* intermetallic Y$_{2}$Ni$_{8}$GaAl (#65): PBEsol D(E) averaged from about 0.4 eV below to about 0.4 eV above E$_{F}$ 0.666 states/eV per atom, G$_{VRH}$ 73.14 GPa, E$_{VRH}$ 189.8 GPa
* lanthanum ruthenium phosphide (LaRu$_{4}$P$_{12}$) (#204), -0.5% [001] uniaxial strain: r2SCAN+D3(BJ)-ATM D(E) averaged from about 0.4 eV below to about 0.4 eV above E$_{F}$ 0.196 states/eV per atom, strain energy 0.300 meV/atom, axial stress under uniaxial loading (tensile positive) -1.310 GPa
* breathing pyrochlore CuInCr$_{4}$S$_{8}$: PBE (remark: doubtful) D(E) averaged from about 0.4 eV below to about 0.4 eV above E$_{F}$ 0.091 states/eV per atom, DOS spin polarization near E$_{F}$ 45.79 %
* ordered W$_{0.25}$Mo$_{0.75}$Si$_{2}$ (#12), (001) plane strained biaxially by +0.8%: PBEsol D(E) averaged from about 0.4 eV below to about 0.4 eV above E$_{F}$ 0.129 states/eV per atom, strain energy 2.674 meV/atom, mean biaxial stress (tension positive) 4.076 GPa
* boron carbide (B$_{13}$C$_{2}$), (10$\bar{1}$0) plane strained biaxially by +0.75%: r2SCAN D(E) averaged from about 0.4 eV below to about 0.4 eV above E$_{F}$ 0.201 states/eV per atom, strain energy 1.326 meV/atom, mean biaxial stress (tension positive) 4.017 GPa
* Ta5P6 (P63/mcm): PW91 D(E) averaged from about 0.4 eV below to about 0.4 eV above E$_{F}$ 0.397 states/eV per atom
* cobalt aluminide (#166), non-spin-polarized: BLYP D(E) averaged from about 0.4 eV below to about 0.4 eV above E$_{F}$ 1.080 states/eV per atom, energy relative to the ferromagnetically initialized state 33.65 meV per Co atom
* intermetallic Mn$_{2}$IrPd (#12), (001) plane strained biaxially by +2%: PW91 D(E) averaged from about 0.4 eV below to about 0.4 eV above E$_{F}$ 0.863 states/eV per atom, maximum spin magnetic moment on a single atom 3.522 Bohr magnetons
* TaWS$_{2}$Se$_{2}$ (#156): PBE D(E) averaged from about 0.4 eV below to about 0.4 eV above E$_{F}$ 0.332 states/eV per atom
* Mo7CrN8 (P3m1): PBEsol (remark: doubtful: the average over energy may be far from the value at the Fermi level itself, and can even change the other way) D(E) averaged from about 0.4 eV below to about 0.4 eV above E$_{F}$ 0.437 states/eV per atom
* orthorhombic dimolybdenum carbide, ε$_{biax}$ = +3% in the (001) plane, all other strains zero: PBE D(E) averaged from about 0.4 eV below to about 0.4 eV above E$_{F}$ 0.626 states/eV per atom, strain energy 42.55 meV/atom, mean biaxial stress (tension positive) 17.29 GPa
* tin arsenide (Sn$_{3}$As$_{4}$) (#176): LAK D(E) averaged from about 0.4 eV below to about 0.4 eV above E$_{F}$ 0.250 states/eV per atom
* Ni11Ge2Se4 (P4mm), -1.2% biaxial strain in the (001) plane: LDA D(E) averaged from about 0.4 eV below to about 0.4 eV above E$_{F}$ 0.689 states/eV per atom
* silver niobium selenide (Ag$_{3}$NbSe$_{4}$) (#46): r2SCAN D(E) averaged from about 0.4 eV below to about 0.4 eV above E$_{F}$ 0.291 states/eV per atom
* Pt2SSe3 (P-1): r2SCAN+rVV10 D(E) averaged from about 0.4 eV below to about 0.4 eV above E$_{F}$ 0.178 states/eV per atom
* NbSi$_{5}$C$_{3}$Ge$_{3}$ (#156): rSCAN D(E) averaged from about 0.4 eV below to about 0.4 eV above E$_{F}$ 0.263 states/eV per atom